Computed values

HBr-dosed m-ZrO2(-111), initially clean, at an uptake of 1.5 HBr nm⁻², surface unit cell of 1.33 nm²; r2SCAN+rVV10 (remark: from a provisional projection); mean Br-Zr ICOHP (added Br bonded to 1 Zr) -2.88 eV; mean Br-Zr bond order ICOBI (added Br bonded to 1 Zr) 0.52